MoRu$_6$ (C2/m) was studied in optB88-vdW (remark: doubtful: it includes the strain energy of another functional's geometry), where its energy of formation equals 0.09 eV per atom.